Calculated properties

1. 2H-WSe$_{2}$ in P6$_{3}$/mmc, V$_{\mathrm{W}}^{0}$, 24-atom cell, Se-rich: DFT (PBE) (remark: doubtful: it includes the strain energy of another functional's geometry) E$_{form}$ 2.95 eV
2. Pb3S2Se in I4/mmm, (110) surface, 11.9 Å film: DFT (PBEsol) valence band maximum below the vacuum level 4.40 eV
3. (010) ordered Ge$_{0.5}$Si$_{0.5}$O$_{2}$ surface in Pc, 10.2 Å film: PBE0@PBE calculated bandgap 6.24 eV
4. WMo3STe7 in P3m1: rev-vdW-DF2 a-axis length 3.488 angstrom, lattice parameter c 27.68 angstrom
5. (110) GaAs surface, 12.1 Å film: HSE06@PBE calculated minimum direct band gap 1.631 eV; vs experiment: bulk GaAs (F-43m): band gap = 1.42 eV (300 K)
6. ordered AlAs$_{0.5}$Sb$_{0.5}$ in R3m, H$_{\mathrm{i}}^{0}$, 28-atom cell: DFT (PBEsol) maximum change in position of a host atom 0.539 angstrom
7. (001) Al$_{2}$Cu$_{3}$ surface in C2/m, 15.5 Å film: DFT-LDA E$_{vac}$ − E$_{F}$ 4.64 eV
8. MoTaC$_{2}$ in P-6m2: PET-OMAD-S (machine-learned potential) polycrystalline shear modulus in the Voigt-Reuss-Hill approximation 172.3 GPa, Young's modulus (Voigt–Reuss–Hill average) 433.5 GPa, elastic constant C$_{11}$ 500.0 GPa, elastic constant C$_{12}$ 165.1 GPa, elastic constant C$_{13}$ 177.6 GPa, elastic constant C$_{33}$ 674.0 GPa